DFT results

[GGA-PBE] AlInCu2O4 (P-3m1, #164), +2.4% uniaxial strain along [1-100]: unit-cell parameter a = 3.160 Å, lattice constant c = 11.60 Å, density ρ = 5.602 g/cc, mean nearest-neighbour distance = 1.914 Å, minimum first-shell distance around O = 1.857 Å, longest O–X distance (X = first-shell neighbor) = 2.067 Å